{"compound": "monoclinic ordered AuTe0.5S0.5", "space_group": "Cm", "method": "r²SCAN+rVV10", "resistivity times mean free path along worst axis [×10⁻¹⁶ Ω m²]": 461}